Task: estimate the revTPSS result for LiBO2 [P21/c].
Answer: electron effective mass 0.60 electron masses

Q: What does TASK give for ZrSiO4 [P21/c]?
A: The electron effective mass is 1.06 electron masses.

Task: estimate the PBEsol result for an atomically thin sheet of S4Se2Sn3 (+1.5% uniaxial strain in its plane, at right angles to a shortest lattice vector).
Answer: electron effective mass 0.36 electron masses

Task: estimate the PW91 result for AlBiO6Sc2 [No. 155].
Answer: electron effective mass 0.86 electron masses

Task: estimate the r2SCAN result for O5SnW [No. 31].
Answer: electron effective mass 0.72 electron masses

Q: What does BLYP give for Sc2AlGaO6 [R3]?
A: The electron effective mass is 0.65 electron masses.

Q: What does rSCAN give for an atomically thin sheet of O2Sn?
A: The electron effective mass is 0.35 electron masses.

Task: estimate the rev-vdW-DF2 result for GeO2Pb [No. 8] (at 0.5 GPa).
Answer: electron effective mass 0.50 electron masses

Q: What does PBEsol give for ordered Sn1.5Ge1.5N4 [No. 146]?
A: The electron effective mass is 0.13 electron masses.

Task: estimate the PBEsol result for HfP2S6 [No. 43] (-1% biaxial strain in the (001) plane) (remark: doubtful).
Answer: electron effective mass 1.76 electron masses

Q: What does PBE give for InN5Sc2Y2 [No. 160] (-4.5% biaxial strain in the (11-20) plane, other dimensions held) (remark: doubtful)?
A: The electron effective mass is 0.32 electron masses.

Q: What does BLYP give for La3O6Y [No. 6] (-1% biaxial strain in the (001) plane) (remark: doubtful)?
A: The electron effective mass is 1.81 electron masses.